DFT-PBEsol gives Al1 Ga3 N2 P2 in Pm a formation energy of -0.5 eV per atom. DFT-r2SCAN gives S1 Se1 Sr2 in P4/mmm a formation energy of -2.4 eV per atom.